With Boltzmann equation in r²SCAN+rVV10, we obtain for AlSb a relative coherence contribution to the lattice thermal conductivity at room temperature (BTE, r2SCAN) of 1.00 %, a lattice thermal conductivity anisotropy ratio κ_max/κ_min at room temperature (BTE, r2SCAN) of 1.00, a smallest eigenvalue of the κ_L tensor at room temperature (r2SCAN-BTE) of 56.30 W/(m·K), an average phonon linewidth-to-frequency ratio at room temperature from the Boltzmann transport equation with r2SCAN of 0.20 % and a direction-averaged lattice contribution to the thermal conductivity at room temperature from Boltzmann transport theory at the r2SCAN level of 56.30 W/(m·K). Experiment gives AlSb (F-43m) a thermal conductivity of 60 W/(m K) (298 K, undoped).

With r2SCAN, we obtain for Fe3Pt13 (space group Amm2) a density ρ of 18.80 g/cm^3, an energy above the convex hull of competing phases of 97 meV atom⁻¹, a cohesive energy of 5.64 eV/atom and a N(E_F) of 0.78 per eV per atom.